We ran LAK + Boltzmann transport with a constant mean free path on hexagonal close-packed Re (r2SCAN-relaxed structure) (remark: the same calculation in r2SCAN missed its lab check; the lattice has imaginary phonons at 295 K in one or more functionals) and found that its ordinary weak-field Hall coefficient at 295 K (negative if electron-like) (field along a) is 0.185 ×10⁻¹⁰ m³/C, its ordinary weak-field Hall coefficient at 295 K (negative if electron-like) (field along c) is 1.19 ×10⁻¹⁰ m³/C and its ordinary weak-field Hall coefficient at 295 K (negative if electron-like) (averaged over directions) is 0.519 ×10⁻¹⁰ m³/C.
We ran r2SCAN + Boltzmann transport with a constant relaxation time on La6Pd13Zn4 intermetallic (Im-3m) (r2SCAN-relaxed structure) (remark: this method missed its lab check on Hall coefficients for a constant mean free path) and found that its ordinary weak-field Hall coefficient at 295 K (negative if electron-like) is 6.43 ×10⁻¹⁰ m³/C.
When La7Ni16 intermetallic (I-42m) (r2SCAN-relaxed structure) is calculated with PBEsol + Boltzmann transport with a constant relaxation time (remark: the same calculation in r2SCAN missed its lab check on Hall coefficients for a constant mean free path), the ordinary weak-field Hall coefficient at 295 K (negative if electron-like) (field along a) is 8.10 ×10⁻¹⁰ m³/C, the ordinary weak-field Hall coefficient at 295 K (negative if electron-like) (field along c) is 4.01 ×10⁻¹⁰ m³/C and the ordinary weak-field Hall coefficient at 295 K (negative if electron-like) (averaged over directions) is 6.74 ×10⁻¹⁰ m³/C.
We ran r2SCAN + SOC + Boltzmann transport with a constant relaxation time on the titanium rhodium boride Ti2Rh6B (Fm-3m) (r2SCAN-relaxed structure) (remark: the same calculation in r2SCAN missed its lab check on Hall coefficients for a constant mean free path) and found that its ordinary weak-field Hall coefficient at 295 K (negative if electron-like) is 2.99 ×10⁻¹⁰ m³/C.
When LuIr2 (Fd-3m) (r2SCAN structure) is calculated with PBEsol + Boltzmann transport with a constant relaxation time (remark: the same calculation in r2SCAN missed its lab check on Hall coefficients for a constant mean free path; the mean Hall coefficient's sign depends on the scattering that is assumed), the ordinary weak-field Hall coefficient at 295 K (negative if electron-like) is -3.64 ×10⁻¹⁰ m³/C.
We ran PBEsol + Boltzmann transport with a constant relaxation time on D024 ZrPd3 (r2SCAN-relaxed structure) (remark: the same calculation in r2SCAN missed its lab check on Hall coefficients for a constant mean free path; a component's sign depends on the scattering that is assumed) and found that its ordinary weak-field Hall coefficient at 295 K (negative if electron-like) (field along a) is 13.6 ×10⁻¹⁰ m³/C, its ordinary weak-field Hall coefficient at 295 K (negative if electron-like) (field along c) is 31.0 ×10⁻¹⁰ m³/C and its ordinary weak-field Hall coefficient at 295 K (negative if electron-like) (averaged over directions) is 19.4 ×10⁻¹⁰ m³/C.
We ran r2SCAN + Boltzmann transport with a constant relaxation time on BaCu2P4 (Fddd) (r2SCAN structure, axes a < b < c) (remark: this method missed its lab check on Hall coefficients for a constant mean free path) and found that its ordinary weak-field Hall coefficient at 295 K (negative if electron-like) (field along a) is -13.0 ×10⁻¹⁰ m³/C, its ordinary weak-field Hall coefficient at 295 K (negative if electron-like) (field along b) is 9.01 ×10⁻¹⁰ m³/C, its ordinary weak-field Hall coefficient at 295 K (negative if electron-like) (field along c) is 4.58 ×10⁻¹⁰ m³/C and its ordinary weak-field Hall coefficient at 295 K (negative if electron-like) (averaged over directions) is 0.205 ×10⁻¹⁰ m³/C.
When SrPd2Bi2 intermetallic (P4/nmm) (r2SCAN-relaxed structure) is calculated with HSE06 + Boltzmann transport with a constant relaxation time (remark: the same calculation in r2SCAN missed its lab check on Hall coefficients for a constant mean free path; without dispersion, so weakly bound layers or chains may lie too far apart; a component's sign depends on the scattering that is assumed; so anisotropic that a polycrystal's value can lie far from the mean), the ordinary weak-field Hall coefficient at 295 K (negative if electron-like) (field along a) is 3.35 ×10⁻¹⁰ m³/C, the ordinary weak-field Hall coefficient at 295 K (negative if electron-like) (field along c) is -0.590 ×10⁻¹⁰ m³/C and the ordinary weak-field Hall coefficient at 295 K (negative if electron-like) (averaged over directions) is 2.04 ×10⁻¹⁰ m³/C.
When LaPt2Ge2 (P4/nmm) (r2SCAN structure) is calculated with r2SCAN + SOC + Boltzmann transport with a constant mean free path (remark: the same calculation in r2SCAN missed its lab check; so anisotropic that a polycrystal's value can lie far from the mean), the ordinary weak-field Hall coefficient at 295 K (negative if electron-like) (field along a) is 1.19 ×10⁻¹⁰ m³/C, the ordinary weak-field Hall coefficient at 295 K (negative if electron-like) (field along c) is -0.844 ×10⁻¹⁰ m³/C and the ordinary weak-field Hall coefficient at 295 K (negative if electron-like) (averaged over directions) is 0.514 ×10⁻¹⁰ m³/C.
We ran r2SCAN + Boltzmann transport with a constant mean free path on EuGe2-type CaSi2 (r2SCAN-relaxed structure) (remark: this method missed its lab check; the mean Hall coefficient's sign depends on the scattering that is assumed) and found that its ordinary weak-field Hall coefficient at 295 K (negative if electron-like) (field along a) is -4.82 ×10⁻¹⁰ m³/C, its ordinary weak-field Hall coefficient at 295 K (negative if electron-like) (field along c) is -14.1 ×10⁻¹⁰ m³/C and its ordinary weak-field Hall coefficient at 295 K (negative if electron-like) (averaged over directions) is -7.91 ×10⁻¹⁰ m³/C.
When Cu2TiAl (Fm-3m) is calculated with RPBE + Boltzmann transport with electron-phonon scattering (remark: the same calculation in r2SCAN missed its lab check on Hall coefficients for a constant mean free path), the ordinary weak-field Hall coefficient at 295 K (negative if electron-like) is -2.23 ×10⁻¹⁰ m³/C and the phonon-limited Hall mobility at 295 K is 13 cm²/(V s).
We ran r2SCAN + SOC + Boltzmann transport with a constant relaxation time on the zirconium aluminum antimonide Zr5AlSb3 (P63/mcm) (r2SCAN-relaxed structure) (remark: the same calculation in r2SCAN missed its lab check on Hall coefficients for a constant mean free path) and found that its ordinary weak-field Hall coefficient at 295 K (negative if electron-like) (field along a) is -1.80 ×10⁻¹⁰ m³/C, its ordinary weak-field Hall coefficient at 295 K (negative if electron-like) (field along c) is -11.6 ×10⁻¹⁰ m³/C and its ordinary weak-field Hall coefficient at 295 K (negative if electron-like) (averaged over directions) is -5.08 ×10⁻¹⁰ m³/C.
When Os4Al13 (C2/m) (r2SCAN structure, axes b < c < a) is calculated with r2SCAN + SOC + Boltzmann transport with a constant relaxation time (remark: the same calculation in r2SCAN missed its lab check on Hall coefficients for a constant mean free path; so anisotropic that a polycrystal's value can lie far from the mean), the ordinary weak-field Hall coefficient at 295 K (negative if electron-like) (averaged over directions) is 6.79 ×10⁻¹⁰ m³/C.
We ran r2SCAN + Boltzmann transport with a constant mean free path on LiYGa4 intermetallic (P-6m2) (r2SCAN-relaxed structure) (remark: this method missed its lab check; the mean Hall coefficient's sign depends on the scattering that is assumed; the bands' parts of the mean Hall coefficient nearly cancel, so unequal scattering could change even its sign) and found that its ordinary weak-field Hall coefficient at 295 K (negative if electron-like) (field along a) is -42.7 ×10⁻¹⁰ m³/C, its ordinary weak-field Hall coefficient at 295 K (negative if electron-like) (field along c) is 8.42 ×10⁻¹⁰ m³/C and its ordinary weak-field Hall coefficient at 295 K (negative if electron-like) (averaged over directions) is -25.7 ×10⁻¹⁰ m³/C.
We ran LAK + Boltzmann transport with a constant relaxation time on Chevrel LiMo6S8 (r2SCAN-relaxed structure) (remark: the same calculation in r2SCAN missed its lab check on Hall coefficients for a constant mean free path) and found that its ordinary weak-field Hall coefficient at 295 K (negative if electron-like) (field along a) is 1.99 ×10⁻¹⁰ m³/C, its ordinary weak-field Hall coefficient at 295 K (negative if electron-like) (field along c) is 2.04 ×10⁻¹⁰ m³/C and its ordinary weak-field Hall coefficient at 295 K (negative if electron-like) (averaged over directions) is 2.00 ×10⁻¹⁰ m³/C.
When Cu3Au-type Mg3In (r2SCAN-relaxed structure) is calculated with r2SCAN + SOC + Boltzmann transport with a constant relaxation time (remark: the same calculation in r2SCAN missed its lab check on Hall coefficients for a constant mean free path; the mean Hall coefficient's sign depends on the scattering that is assumed), the ordinary weak-field Hall coefficient at 295 K (negative if electron-like) is 0.050 ×10⁻¹⁰ m³/C.
When the sodium palladium hydride Na2PdH2 (I4/mmm) (r2SCAN-relaxed structure) is calculated with LAK + Boltzmann transport with a constant mean free path (remark: the same calculation in r2SCAN missed its lab check; so anisotropic that a polycrystal's value can lie far from the mean), the ordinary weak-field Hall coefficient at 295 K (negative if electron-like) (field along a) is -250 ×10⁻¹⁰ m³/C, the ordinary weak-field Hall coefficient at 295 K (negative if electron-like) (field along c) is -8.19 ×10⁻¹⁰ m³/C and the ordinary weak-field Hall coefficient at 295 K (negative if electron-like) (averaged over directions) is -170 ×10⁻¹⁰ m³/C.
When L12 Ni3Ge (r2SCAN-relaxed structure) is calculated with PBEsol + Boltzmann transport with a constant relaxation time (remark: the same calculation in r2SCAN missed its lab check on Hall coefficients for a constant mean free path; the mean Hall coefficient's sign depends on the scattering that is assumed), the ordinary weak-field Hall coefficient at 295 K (negative if electron-like) is -10.2 ×10⁻¹⁰ m³/C.
When the cobalt boride CoB (Pnma) (r²SCAN geometry, b < c < a setting) is calculated with r2SCAN + Boltzmann transport with a constant mean free path (remark: this method missed its lab check; it has a gap, or nearly one, in some functional, so may be no metal; the bands' parts of the mean Hall coefficient nearly cancel, so unequal scattering could change even its sign), the ordinary weak-field Hall coefficient at 295 K (negative if electron-like) (field along a) is -12.6 ×10⁻¹⁰ m³/C, the ordinary weak-field Hall coefficient at 295 K (negative if electron-like) (field along b) is -29.3 ×10⁻¹⁰ m³/C, the ordinary weak-field Hall coefficient at 295 K (negative if electron-like) (field along c) is 34.0 ×10⁻¹⁰ m³/C and the ordinary weak-field Hall coefficient at 295 K (negative if electron-like) (averaged over directions) is -2.63 ×10⁻¹⁰ m³/C.
We ran r2SCAN + SOC + Boltzmann transport with a constant relaxation time on the nickel gold silicide Ni4Au2Si7 (C2/m) (r²SCAN geometry, b < c < a setting) (remark: the same calculation in r2SCAN missed its lab check on Hall coefficients for a constant mean free path; so anisotropic that a polycrystal's value can lie far from the mean) and found that its ordinary weak-field Hall coefficient at 295 K (negative if electron-like) (averaged over directions) is 8.01 ×10⁻¹⁰ m³/C.
When the tantalum nitride Ta2N (P-3m1) (r2SCAN-relaxed structure) is calculated with HSE06 + Boltzmann transport with a constant relaxation time (remark: the same calculation in r2SCAN missed its lab check on Hall coefficients for a constant mean free path), the ordinary weak-field Hall coefficient at 295 K (negative if electron-like) (field along a) is -1.23 ×10⁻¹⁰ m³/C, the ordinary weak-field Hall coefficient at 295 K (negative if electron-like) (field along c) is -1.36 ×10⁻¹⁰ m³/C and the ordinary weak-field Hall coefficient at 295 K (negative if electron-like) (averaged over directions) is -1.27 ×10⁻¹⁰ m³/C.
We ran HSE06 + Boltzmann transport with a constant relaxation time on V2C (Pbcn) (r2SCAN structure, axes a < c < b) (remark: the same calculation in r2SCAN missed its lab check on Hall coefficients for a constant mean free path) and found that its ordinary weak-field Hall coefficient at 295 K (negative if electron-like) (field along a) is 9.14 ×10⁻¹⁰ m³/C, its ordinary weak-field Hall coefficient at 295 K (negative if electron-like) (field along b) is 1.31 ×10⁻¹⁰ m³/C, its ordinary weak-field Hall coefficient at 295 K (negative if electron-like) (field along c) is 6.69 ×10⁻¹⁰ m³/C and its ordinary weak-field Hall coefficient at 295 K (negative if electron-like) (averaged over directions) is 5.71 ×10⁻¹⁰ m³/C.
We ran HSE06 + Boltzmann transport with a constant mean free path on the zirconium cobalt germanide ZrCo6Ge6 (P6/mmm) (r2SCAN-relaxed structure) (remark: the same calculation in r2SCAN missed its lab check; so anisotropic that a polycrystal's value can lie far from the mean) and found that its ordinary weak-field Hall coefficient at 295 K (negative if electron-like) (field along a) is 0.226 ×10⁻¹⁰ m³/C, its ordinary weak-field Hall coefficient at 295 K (negative if electron-like) (field along c) is 5.20 ×10⁻¹⁰ m³/C and its ordinary weak-field Hall coefficient at 295 K (negative if electron-like) (averaged over directions) is 1.88 ×10⁻¹⁰ m³/C.
When K2Mg5Sn3 (I4/mmm) (r2SCAN structure) is calculated with HSE06 + Boltzmann transport with a constant mean free path (remark: the same calculation in r2SCAN missed its lab check; a component's sign depends on the scattering that is assumed; so anisotropic that a polycrystal's value can lie far from the mean), the ordinary weak-field Hall coefficient at 295 K (negative if electron-like) (field along a) is -3.00 ×10⁻¹⁰ m³/C, the ordinary weak-field Hall coefficient at 295 K (negative if electron-like) (field along c) is 66.2 ×10⁻¹⁰ m³/C and the ordinary weak-field Hall coefficient at 295 K (negative if electron-like) (averaged over directions) is 20.1 ×10⁻¹⁰ m³/C.